Computed values

formula  symmetry  case  experiment  method  remark  result
Ag₂Sb₂SeS₅  #8  -  -  r2SCAN  -  density ρ 5.118 g/cc; average distance from each atom to its closest neighbor 2.420 Å; a-axis lattice constant 13.78 Å; length of lattice vector b 3.897 Å; lattice parameter c 8.443 Å; β angle of the conventional unit cell 90.53 degrees
Ta₂Hf₂CN  #65  -  -  r2SCAN  -  density ρ 14.02 g/cc; average distance from each atom to its closest neighbor 2.170 Å; a-axis lattice constant 7.175 Å; length of lattice vector b 7.662 Å; lattice parameter c 3.210 Å; mean Ta-site bond distance (CN = 3) 2.155 Å
AgSbTe  #15  -  -  r2SCAN  -  density ρ 6.697 g/cc; average distance from each atom to its closest neighbor 2.774 Å; β angle of the conventional unit cell 103.1 degrees
Ti2Ni2GeSi  R3m  -  -  r2SCAN  -  density ρ 6.000 g/cc; average distance from each atom to its closest neighbor 2.393 Å; a-axis lattice constant 3.945 Å; lattice parameter c 19.34 Å; mean Ni-site bond distance (CN = 8) 2.416 Å
Pt2Ni3  R-3m  -  -  PBEsol  -  density ρ 14.94 g/cc; average distance from each atom to its closest neighbor 2.533 Å; a-axis lattice constant 2.649 Å; lattice parameter c 31.07 Å; mean Ni-site bond distance (CN = 12) 2.599 Å
Hg₂BeSTe₂  #156  -  -  r2SCAN  -  density ρ 6.843 g/cc; average distance from each atom to its closest neighbor 2.550 Å; a-axis lattice constant 4.258 Å; lattice parameter c 10.78 Å; mean Be-site bond distance (CN = 4) 2.481 Å
AuAgI₂  #12  -  -  r2SCAN  -  density ρ 6.583 g/cc; average distance from each atom to its closest neighbor 2.628 Å; a-axis lattice constant 7.293 Å; length of lattice vector b 6.658 Å; lattice parameter c 5.816 Å; β angle of the conventional unit cell 93.75 degrees
Ga₂PdY₃  #123  -  -  r2SCAN  -  density ρ 6.354 g/cc; average distance from each atom to its closest neighbor 3.064 Å; a-axis lattice constant 3.546 Å; lattice parameter c 10.65 Å; mean Ga-site bond distance (CN = 14) 3.288 Å
CuInSe2  P3m1  -  CuInSe2 (chalcopyrite, I-42d): density 5.77 g/cm³  r2SCAN  -  density ρ 5.671 g/cc; average distance from each atom to its closest neighbor 2.470 Å; a-axis lattice constant 4.097 Å; lattice parameter c 6.773 Å; closest interatomic contact involving copper 2.411 Å
CdAg₂GeS₂Te₂  #42  -  -  r2SCAN  -  density ρ 5.464 g/cc; average distance from each atom to its closest neighbor 2.463 Å; a-axis lattice constant 8.299 Å; length of lattice vector b 8.723 Å; lattice parameter c 12.09 Å; mean Ge-site bond distance (CN = 2) 2.275 Å
LaCsS₂  #166  -  a = 4.306, c = 24.08 Å (α-NaFeO2 type, X-ray diffraction)  PBEsol  -  density ρ 4.426 g/cc; average distance from each atom to its closest neighbor 3.041 Å; a-axis lattice constant 4.285 Å; lattice parameter c 23.78 Å; mean La-site bond distance (CN = 6) 2.890 Å
GaAuNi₂  #225  -  -  r2SCAN  -  density ρ 12.25 g/cc; average distance from each atom to its closest neighbor 2.567 Å; a-axis lattice constant 5.927 Å; mean Ga-site bond distance (CN = 8) 2.567 Å
ZnTi₂La  #123  -  -  r2SCAN  -  density ρ 6.189 g/cc; average distance from each atom to its closest neighbor 2.842 Å; a-axis lattice constant 3.233 Å; lattice parameter c 7.704 Å; mean Ti-site bond distance (CN = 13) 3.072 Å
RhAgCs₂Cl₆  #225  -  -  r2SCAN  -  density ρ 4.330 g/cc; average distance from each atom to its closest neighbor 2.661 Å; a-axis lattice constant 10.19 Å; mean Ag-site bond distance (CN = 6) 2.711 Å
AlNi2In  P63/mmc  -  -  r2SCAN  -  density ρ 7.610 g/cc; average distance from each atom to its closest neighbor 2.481 Å; a-axis lattice constant 4.053 Å; lattice parameter c 7.952 Å; mean Al-site bond distance (CN = 6) 2.428 Å
ScSI  R-3m  -  -  r2SCAN+D3(BJ)  -  density ρ 4.119 g/cc; average distance from each atom to its closest neighbor 2.726 Å; a-axis lattice constant 4.199 Å; lattice parameter c 32.31 Å; mean Sc-site bond distance (CN = 4) 2.572 Å
Al₂In₅As₄P₃  #160  -  -  r2SCAN  -  density ρ 4.719 g/cc; average distance from each atom to its closest neighbor 2.516 Å; a-axis lattice constant 4.167 Å; lattice parameter c 71.66 Å; mean P-site bond distance (CN = 4) 2.525 Å
AuSbO₄  #82  -  -  HSE06  doubtful: two programs disagree under PBEsol  density ρ 6.772 g/cc; a-axis lattice constant 6.247 Å
PdTa₂Si₂  #71  -  -  r2SCAN  -  density ρ 11.61 g/cc; average distance from each atom to its closest neighbor 2.478 Å; a-axis lattice constant 3.773 Å; length of lattice vector b 5.197 Å; lattice parameter c 7.650 Å; mean Ta-site bond distance (CN = 15) 2.961 Å
In₇P₃As₃Sb  #160  -  -  r2SCAN  -  density ρ 5.228 g/cc; average distance from each atom to its closest neighbor 2.607 Å; a-axis lattice constant 4.302 Å; lattice parameter c 73.92 Å; mean In-site bond distance (CN = 4) 2.638 Å
LiRu₂W  #225  -  -  r2SCAN  -  density ρ 12.07 g/cc; average distance from each atom to its closest neighbor 2.599 Å; a-axis lattice constant 6.002 Å; mean Li-site bond distance (CN = 8) 2.599 Å
BiSeI  #186  -  BiSeI (Pnma): density 7.16 g/cm³ (298 K, X-ray)  HSE06+D3  -  density ρ 6.506 g/cc; average distance from each atom to its closest neighbor 2.973 Å; a-axis lattice constant 4.213 Å; lattice parameter c 13.78 Å; mean I-site bond distance (CN = 3) 3.230 Å
RbK3SeSO6  P3m1  -  -  r2SCAN  -  density ρ 2.940 g/cc; average distance from each atom to its closest neighbor 2.044 Å; a-axis lattice constant 6.161 Å; lattice parameter c 7.041 Å; average bond length from K to its 6 closest atoms 3.013 Å; average bond length from Rb to its 6 closest atoms 2.698 Å
β-V₂N  #162  -  density 5.99 g/cm³, a = 4.91, c = 4.55 Å (β, hexagonal, beta phase, range VN0.37 to VN0.493)  r2SCAN  -  density ρ 6.209 g/cc; average distance from each atom to its closest neighbor 1.982 Å; a-axis lattice constant 4.874 Å; lattice parameter c 4.519 Å; average bond length from V to its 3 closest atoms 1.983 Å
ZrHf₃S₈  #10  -  -  HSE06  -  density ρ 5.532 g/cc; average distance from each atom to its closest neighbor 2.507 Å; a-axis lattice constant 6.223 Å; length of lattice vector b 3.686 Å; lattice parameter c 11.56 Å; β angle of the conventional unit cell 90.03 degrees
TaNi2Al  Fm-3m  +1% biaxial strain in the (001) plane  -  r2SCAN  -  density ρ 10.28 g/cc; average distance from each atom to its closest neighbor 2.575 Å; minimum first-shell distance around Al 2.575 Å; longest Al bond length in the first coordination shell 2.575 Å; relative change in the (001) interplanar spacing -1.411 %
CuAg₂Ca₃  #65  -  -  r2SCAN  -  density ρ 4.600 g/cc; average distance from each atom to its closest neighbor 3.114 Å; a-axis lattice constant 5.158 Å; length of lattice vector b 15.43 Å; lattice parameter c 3.623 Å; mean Cu-site bond distance (CN = 8) 3.113 Å
BiIr₂Ti₂Sb  #115  -  -  HSE06  -  density ρ 11.46 g/cc; average distance from each atom to its closest neighbor 2.663 Å; a-axis lattice constant 4.362 Å; lattice parameter c 6.176 Å; mean Ti-site bond distance (CN = 4) 2.672 Å
Pt₂Ir₂Pb₄C₃N  #69  -  -  r2SCAN  -  density ρ 11.96 g/cc; average distance from each atom to its closest neighbor 2.169 Å; a-axis lattice constant 7.567 Å; length of lattice vector b 7.677 Å; mean Pb-site bond distance (CN = 4) 2.745 Å
La₄Ba₃S₉  #146  -  -  r2SCAN  -  density ρ 4.033 g/cc; average distance from each atom to its closest neighbor 2.904 Å; a-axis lattice constant 7.473 Å; lattice parameter c 32.08 Å; average first-shell bond length around the S site 3.023 Å
Cs2SrCaI6  Fm-3m  -  -  HSE06  -  density ρ 3.794 g/cc; average distance from each atom to its closest neighbor 3.386 Å; a-axis lattice constant 12.64 Å; mean I-site bond distance (CN = 2) 3.161 Å
Cd₄MgSe₅  #82  -  -  HSE06  -  density ρ 5.074 g/cc; average distance from each atom to its closest neighbor 2.619 Å; a-axis lattice constant 9.652 Å; lattice parameter c 6.105 Å; average bond length from Se to its 4 closest atoms 2.644 Å